[DFT (r2SCAN)] Ba2CuZn [R3m, #160], (11-20) face, film thickness 4.5 Å: surface energy = 0.49 J/m2
[HISS+SOC] Mg2RhAu [P4/mmm, #123], (110) face, film thickness 13.7 Å: work function = 4.38 eV
[DFT (r2SCAN)] Sc6PtTe2 [P-62m, #189], (10-10) face, film thickness 13.4 Å: surface energy = 0.84 J/m2
[PET-MAD-S 1.6 (machine-learned potential)] MgPt4PdSb [P4/mmm, #123], neutral Sb-on-Pt antisite defect, supercell size: 28 atoms, reference: pure elements: defect formation energy = 0.86 eV
[PET-OMAD-S (machine-learned potential)] Hf3Ir3GaGe2 [P-62m, #189], (10-10) face, film thickness 5.6 Å: surface energy = 2.47 J/m2
[HSE12s] Ta8Ir [I4/mmm], (110) surface, 20.5 Å film: work function = 4.95 eV
[hybrid DFT (HSE06)] MoNi2Zn [P4/mmm, #123], (110) face, film thickness 9.3 Å: density of states within about 0.2 eV of the Fermi level = 0.486 states/eV per atom
[DFT (r2SCAN)] tribarium silicate [I4/mcm, #140], Zn-on-Si substitution, 1-in-4 replacement: net spin moment of the cell = 2 μB, largest spin moment on one atom = 0.254 μB